Computed values

r²SCAN run on La3N2S (space group P-3m1, No. 164) finished: N(E) within ~0.2 eV of EF = 0.239 states/eV per atom